Calculated properties

| crystal | symmetry | system | theory | remark | result |
|---|---|---|---|---|---|
| amorphous InGaZnO4 with 6.9 OH per nm² | - | etch step *In + *OH + HF(g) + HF(g) → *In-F + HF(g) + H2O(g) (HF turning OH into H2O, with a second HF as the proton's relay, with its F going to In), 1.16 nm² cell | r2SCAN+rVV10 | one patch of a glass that a learned potential made; the saddle covers only a later part of the step; the surface is metastable, as it has a lower form | In-F distance at the transition state (a bond that the reaction forms) 2.80 Å; F-H distance at the transition state (a bond that the reaction forms) 1.02 Å; O-H distance at the transition state (a bond that the reaction forms) 1.00 Å; F-H distance at the transition state (a bond that the reaction breaks, shorter of two) 1.30 Å; F-H distance at the transition state (a bond that the reaction breaks, longer of two) 1.55 Å; O-In distance at the transition state (a bond that the reaction breaks) 2.21 Å |
| OH-terminated amorphous SiO2 (4.1 OH nm⁻²) | - | reaction O-[C3H9Si]* + AlEt3 → O-AlEt2* + [C3H9Si]Et (AlEt3 = triethylaluminium) at a full inhibitor layer of (dimethylamino)trimethylsilane (bound by SiMe3(NMe2) + H* → SiC3H9* + C2H7N; 2.8 per nm²), less one molecule per cell,, 10 Pa gas pressure, 1.45 nm² cell | transition-state theory on rev-vdW-DF2//r2SCAN+rVV10 | not checked against measurements; one patch of a glass that a learned potential made; the slab has a lower form; with estimated vibrations | log10 of the rate constant of the reaction from the adsorbed state in s⁻¹ (250 °C) -9.9 |
| the gas-phase abstraction Ta(CH3)3Cl2 + H → Ta(CH3)3Cl + HCl | - | - | ωB97X-D3(BJ) | - | reaction entropy at 298 K and 1 bar 69.4 J/(mol K); zero-point contribution to the reaction enthalpy 6.6 kJ/mol |
| amorphous Si3N4, surface groups: 4.3 NH2/nm² + 4.3 NH/nm² | - | reaction Ru(dmbd)(CO)3 → Ru(dmbd)(CO)2* + CO (Ru(dmbd)(CO)3 = tricarbonyl(2,3-dimethylbutadiene)ruthenium) at a full inhibitor layer of acetylacetone (enol) (bound by Hacac + NH2* → C5H7O2* + NH3; 3.4 per nm²), 10 Pa gas pressure, 1.16 nm² cell | transition-state theory on HSE06-D3(BJ)//r2SCAN+rVV10 | not checked against measurements; a structure isn't fully relaxed; from a constrained structure, not a true saddle; its edge-sharing tetrahedra may be unusually reactive; one patch of a glass that a learned potential made; the final products' energy is unknown; the slab has a lower form; with estimated vibrations | log10 of the net rate per site in s⁻¹, ignoring competing reactions (150 °C) -88.5; log10 of the net rate per site in s⁻¹, ignoring competing reactions (250 °C) -71.6; log10 of the net rate per site in s⁻¹, ignoring competing reactions (350 °C) -60.2 |
| In-Ga-O in the amorphous phase (In:Ga at. ratio 3:1) | - | Ga atom (bonded to 4 O; 3.38 Å from the defect) at an O vacancy holding two H (charge +2; as one H on metal and a hydroxyl; the missing O was bonded to 1 In and 2 Ga; nearest metals Ga at 1.7 Å, Ga at 2.2 Å, In at 2.4 Å, In at 3.2 Å and Ga at 3.4 Å) | LAK on r2SCAN geometries | such values missed their lab check; a learned potential made the glass; includes a lasting rearrangement of the glass | quadrupole coupling C_Q of ⁷¹Ga 22.4 MHz |
| AlCl(NC4H8)⁻ + Cl dissociation channel of isolated AlCl2(NC4H8)⁻ | - | ligand: pyrrolidino | ωB97M-V//ωB97X-D3(BJ) | not checked against measurements | dissociation energy at 0 K 3.93 eV |
| aqueous cleavage of the Si-O bond of Si(OPO(OH)2)(OSiH3)2-OSiH3 (a cluster model of SiO2) by acid hydrolysis with H3O⁺ | - | 3 extra explicit H2O, [etchant] = 1 M, associative pathway | ωB97M-V/SMD//B3LYP-D4 | this method missed its lab check; probably too high, as the hydronium must stay beside the bond | Gibbs energy of the product complex relative to the separated reactants (25 °C) 31.0 kJ/mol |
| the gas-phase ion-pair formation e⁻ + WCp2H2 → WCpH2⁺ + Cp⁻ + e⁻ | - | - | ωB97M-V//ωB97X-D3(BJ) | not checked against measurements | thermochemical threshold energy at 0 K 10.45 eV |
| Si(001)-(2×1) with SB steps having rebonded edges and H passivation away from the reaction site | - | reaction CH3* + H* → CH4(g) (recombinative desorption) at two neighbouring rebonded atoms at a step's foot (Si-CH3 and Si-H), in-plane supercell area 4.73 nm² | RPBE//r2SCAN+rVV10 | not checked against measurements; a state with two lone dangling bonds may have a lower, spin-polarized form | reaction energy (to the separated products) 1.72 eV; reaction energy (to the adsorbed products, before desorption) 1.80 eV; desorption energy of the gaseous product -0.08 eV |
| GaAs | - | Na substituting for Ga, 1E20 defects/cc, defect charge -2, free-carrier scattering off | r2SCAN + T-matrix and Boltzmann transport | this method missed its lab check on dopants that give free carriers; the defect's scattering is probably a little low | lattice thermal conductivity at 300 K (free paths limited by boundaries to 20 nm) 5.17 W/(m K); lattice thermal conductivity at 300 K (free paths limited by boundaries to 100 nm) 9.27 W/(m K); lattice thermal conductivity at 300 K (free paths limited by boundaries to 1000 nm) 14.0 W/(m K) |
| Na + Mg system (two neutral atoms in free space) | - | zero of energy at infinitely separated atoms, lowest electronic state obtained | scalar-relativistic PBE0 | not checked against measurements | interaction energy (2.4 Å apart) 0.589 eV; interaction energy (2.6 Å apart) 0.210 eV; interaction energy (2.8 Å apart) -0.013 eV; interaction energy (3 Å apart) -0.131 eV |
| gas-phase dissociative electron attachment e⁻ + Mo(NtBu)Br2 → MoBr2 + NtBu⁻ | - | - | B2GP-PLYP-D3(BJ)//ωB97X-D3(BJ) | not checked against measurements | thermochemical threshold energy at 0 K 5.08 eV |
| subsurface interstitial Cl under the Si-terminated NiSi2(111) surface | - | 2.0 Cl atoms/nm², most stable site 2.58 to 5.16 Å deep | r2SCAN+rVV10 on rescaled rev-vdW-DF2 geometries | the same calculation in rev-vdW-DF2 missed its lab check on pure metals; a whole plane shifted sideways, so it may depend on the slab's size | absorption energy (Cl taken from gaseous HCl minus ½ H2, negative if exothermic) 6.15 eV; energy relative to Cl on the surface 7.56 eV |
| aqueous cleavage of the Si-H bond of Si(OSiH3)3-H (a cluster model of silicon's native oxide) by HF2⁻ with NH4⁺ | - | 3 more waters included explicitly, 1 mol dm⁻³ etchant with its components already associated, proceeds associatively | ωB97M-V/SMD//B3LYP-D4 | this method missed its lab check | Gibbs energy of the reactant complex relative to the separated reactants (25 °C) 34.8 kJ/mol; Gibbs energy of the first transition state relative to the separated reactants (Si-F forms, 25 °C) 52.4 kJ/mol; Gibbs energy of the intermediate relative to the separated reactants (adduct, 25 °C) 35.5 kJ/mol; Gibbs energy of the second transition state relative to the separated reactants (Si-F forms, Si-H breaks and H transfer, 25 °C) 78.7 kJ/mol; Gibbs energy of the product complex relative to the separated reactants (25 °C) -85.3 kJ/mol |
| clean (100) surface of TiN | - | reaction Mo(NtBu)2(NMe2)2 → Mo(NtBu)2(NMe2)* + NMe2* (Mo(NtBu)2(NMe2)2 = bis(tert-butylimido)bis(dimethylamido)molybdenum) at a full inhibitor layer of butanal (bound by butanal → C4H7O* + ½ H2; 5.6 per nm²), less one molecule per cell,, 10 Pa gas pressure, 1.78 nm² cell | transition-state theory on r2SCAN+rVV10 | not checked against measurements; an unconfirmed saddle; with estimated vibrations | log10 of the prefactor of the reaction from the adsorbed state in s⁻¹ (250 °C) 8.6; log10 of the rate constant of the reaction from the adsorbed state in s⁻¹ (250 °C) -11.5 |
| gas-phase electron-impact dissociative ionization e + Bi(SH)3 → Bi(SH)2⁺ + SH + 2e | - | - | r2SCAN-D4//ωB97X-D3(BJ) | not checked against measurements | thermochemical threshold energy at 0 K 9.55 eV |
| the aqueous reaction HCl + Zn(OH)(OSn(OH)3)(H2O)2 → Sn(OH)4 + ZnCl(OH)(H2O)2 | - | undissociated molecules at 1 mol/L in pure water, no explicit solvent | LC-ωPBE-D3(BJ)/SMD//B3LYP-D4 | checked against only a few measurements | Gibbs energy of reaction at 25 °C -106.9 kJ/mol |
| CH2NH2 adsorbed on Si-terminated ZrSi2(021) (axes c < a < b) | - | - | optB88-vdW//rev-vdW-DF2 | the same calculation in rev-vdW-DF2 missed its lab check | formation energy (against CH4(g), NH3(g) and H2(g)) -0.15 eV |
| Hf2PdSb3 | P-4m2, tetragonal | crystal structure from r2SCAN | DFT (PBEsol) | - | product ρλ of resistivity and mean free path (constant mean free path, along a) 14.9 ×10⁻¹⁶ Ω m²; product ρλ of resistivity and mean free path (constant mean free path, along c) 48.4 ×10⁻¹⁶ Ω m²; product ρλ of resistivity and mean free path (constant mean free path, from the conductivity's mean over directions) 19.4 ×10⁻¹⁶ Ω m² |
| Ba-substituted polar orthorhombic ZrO2 with Ba on 3.12% of cation sites and 1.56% of the O sites vacant to compensate it | - | film constrained in plane to the (111) net of the polar phase, biaxially strained by +3%, own lowest-energy orientation, alloy modeled by one Zr31BaO63 SQS | r2SCAN+rVV10 | - | volume per cation site 35.37 Å³; mean in-plane stress (positive if tensile) 7.6 GPa |
| amorphous HfO2 with 6.7 OH per nm² | - | reaction C4H10N* + H2O → BuNH2 + OH* at a full inhibitor layer of butylamine (bound by BuNH2 + OH* → C4H10N* + H2O; 4.2 per nm²), 1.19 nm² cell, gas at 10 Pa | transition-state theory on HSE06-D3(BJ)//r2SCAN+rVV10 | r2SCAN+rVV10 missed its lab check on layers' densities and losses; a higher saddle may lie on the way; a lower path may exist; an unconfirmed saddle; one patch of a glass that a learned potential made; with estimated vibrations | Arrhenius activation energy of the reaction from the adsorbed state (250 °C) 1.11 eV; log10 of the rate constant of the reaction from the adsorbed state in s⁻¹ (250 °C) 5.0; log10 of the reverse rate constant in s⁻¹ (250 °C) 6.4; log10 of the reaction probability per collision (250 °C) -4.9 |
| gas-phase dissociative ionization e⁻ + Si(NMe2)2(OH) → Si(NMe2)2 + OH⁺ + 2 e⁻ | - | - | ωB97M-V//ωB97X-D3(BJ) | not checked against measurements | thermochemical threshold energy at 0 K 16.30 eV |
| gas-phase reaction Hf(NMe2)(OMe)3 → HfH(OMe)3 + MeN=CH2 | - | - | PBE0-D3(BJ) | not checked against measurements | reaction enthalpy at 298 K 192.2 kJ/mol; reaction entropy at 298 K and 1 bar 147 J/(mol K) |
| LaB2C2 | P4/mbm, tetragonal | crystal structure from r2SCAN | LAK | - | mean Fermi velocity 7.91 ×10⁵ m/s |